We ran HISS on an O vacancy near the interface of orthorhombic Hf0.5Zr0.5O2(100) on amorphous SiO2 (5.7 Å into the amorphous SiO2 from interface 1, at a site bonded to 2 Si) (remark: one site in one model; includes a wider rearrangement of the stack; not converged with the cell's size; the same calculation in HSE06 missed its lab check) and found that its Fermi energy, from the orthorhombic Hf₀.₅Zr₀.₅O₂ VBM, at which charge states +2 and 0 are equally stable is 3.80 eV.